RPBE run on HfWFe2 in P4/mmm, (110) surface, 8.5 Å film (remark: doubtful) finished: DOS within ~0.2 eV of E_F = 0.763 states/eV per atom, spin polarization near the Fermi level = 30.44 %, maximum spin magnetic moment on a single atom = 1.162 μB
CHGNet 0.3.0 (machine-learned potential) run on MnCdV2O7 in C2, monoclinic (remark: not the ground state) finished: cell volume per atom = 14.1 Å³ per atom
WC run on HfFe2 in Fd-3m, cubic finished: DOS within ~0.4 eV of E_F = 0.905 states/eV per atom, spin polarization near the Fermi level = -8.74 %, maximum spin magnetic moment on a single atom = 1.734 μB
SevenNet-0 (machine-learned potential) run on TiVSi4 in Amm2, orthorhombic, (010) face, 5.2 Å slab finished: specific surface energy = 1.74 J m-2